Calculated properties

According to HSE06, FrCdI3 (space group C2/m) has a lattice constant a of 14.44 Å, a lattice constant b of 11.56 Å, a lattice constant c of 6.238 Å, a density of 4.570 g/cm³, a mean distance to the nearest neighbour of 3.038 Å and a β of the conventional cell of 91.64 °.
At the PET-OMAD-S (machine-learned potential) level, Ag substituting for Au in L10 AuCu (space group P4/mmm) (1 in 16) shows a substitution energy of 0.23 eV.
According to r2SCAN, an atomically thin sheet of lead(II) iodide (PbI2) (space group #156) (4 layers) has an electron affinity of 3.71 eV.
At the LDA level, a N-for-Se substitution (NSe) (3-fold site) in Chevrel-phase Mo3Se4 (1 in 16) (remark: doubtful: it includes the strain energy of another functional's geometry) shows a substitution energy of 1.03 eV.